Formula, Space group, System, Functional, Remark, Surface energy per unit area [J m-2], experiment
YScAs2 (110), P4/mmm, 11.2-Å-thick slab, PET-MAD-S 1.6 (machine-learned potential), -, 0.73, -
nickel (111), -, 10.0-Å-thick slab, PET-OMat-S (machine-learned potential), -, 2.05, "Ni (Fm-3m): mean surface energy = 1.94 J/m² (at melting point, in vacuum, zero creep)"
SnPbSeTe (100), P4/nmm, 6.6-Å-thick slab, PBEsol, -, 0.46, -
hexagonal zinc telluride (10-10), P6_3mc, 3.7-Å-thick slab, SevenNet-0+D3(BJ) (machine-learned potential), -, 0.33, "ZnTe (F-43m): surface energy = 0.56 J/m² ((110) face, fracture energy, fracture experiments)"
WGeSi, I4mm, "(100) surface, 4.9 Å film", PBEsol, -, 2.42, -
Tl2VCS (11-20), P-6m2, 6.9-Å-thick slab, PBE, doubtful: it includes the strain energy of another functional's geometry, 0.17, -
CuBiS2 (010), Pnma, 5.8-Å-thick slab, PET-OMat-S (machine-learned potential), -, 0.34, -
MnZnPd2 (110), Pmmm, 4.5-Å-thick slab, PET-OMat-S (machine-learned potential), -, 1.16, -
KHgAs (11-20), P6_3/mmc, 4.5-Å-thick slab, r2SCAN, -, 0.38, -
rubidium fluorosulfite (001), P2_1/m, 20.4-Å-thick slab, PET-OMat-S (machine-learned potential), -, 0.07, -
W6Mo (110), C2/m, 13.0-Å-thick slab, r2SCAN, doubtful: it includes the strain energy of another functional's geometry, 3.74, -
copper germanium selenide (010), Cc, 17.9-Å-thick slab, PBE, -, 0.33, -
L10 NiFe (101), -, 12.3-Å-thick slab, PBEsol, doubtful: it includes the strain energy of another functional's geometry, 2.51, -
RuGe2 (111), Fm-3m, 16.9-Å-thick slab, PBE, doubtful: it includes the strain energy of another functional's geometry, 0.61, -
HgZnSe2, P3m1, "(11-20) surface, 4.1 Å film", PBE, doubtful: it includes the strain energy of another functional's geometry, 0.10, -
LuTaO4, P2/c, "(001) surface, 7.9 Å film", MACE-MPA-0 (machine-learned potential), -, 1.34, -
ordered Sn0.5Si0.5O2 (100), I-4, 10.5-Å-thick slab, RPBE, doubtful: it includes the strain energy of another functional's geometry, 0.85, -
Al4GeO8 (001), C2/m, 22.7-Å-thick slab, PBEsol, -, 1.66, -
ordered Mg0.25Cd0.25Zn0.5O (010), Cm, 5.0-Å-thick slab, PBE+D3(BJ), doubtful: it includes the strain energy of another functional's geometry, 1.36, -
LiZnP, F-43m, "(110) surface, 10.2 Å film", r2SCAN+D3(BJ), -, 0.92, -
Ga2Al2P3Cl3 (100), C2, 10.2-Å-thick slab, PET-OMat-S (machine-learned potential), -, 0.39, -
ordered TiSi0.5Ge0.5 (010), C2/m, 3.6-Å-thick slab, r2SCAN, -, 1.68, -
GaAl2As3 (11-20), P3m1, 6.0-Å-thick slab, PET-MAD-S 1.6 (machine-learned potential), -, 0.84, -
alpha-GeTe, R3m, "(11-20) surface, 10.6 Å film", PBE, -, 0.29, -
Li3Cl2I (100), I4/mmm, 7.8-Å-thick slab, PBEsol, -, 0.17, -
Zr3Ga2 (100), P4/mbm, 7.3-Å-thick slab, PBE, doubtful: it includes the strain energy of another functional's geometry, 2.06, -
strontium hexaboride (110), Pm-3m, 11.8-Å-thick slab, SevenNet-0+D3(BJ) (machine-learned potential), -, 2.63, -
Sc2TiSiO7, Cm, "(010) surface, 8.8 Å film", PBE, -, 1.14, -
cubic rubidium hexaiodoplatinate (111), -, 12.9-Å-thick slab, PBEsol, -, 0.07, -
TiNiSi4, R-3m, "(11-20) surface, 5.5 Å film", PBEsol, -, 1.71, -
B2 ruthenium aluminide (110), -, 10.5-Å-thick slab, PBE, doubtful: it includes the strain energy of another functional's geometry, 2.25, -
zirconium disulfide (010), P2_1/c, 9.5-Å-thick slab, PBE, doubtful: it includes the strain energy of another functional's geometry, 0.92, -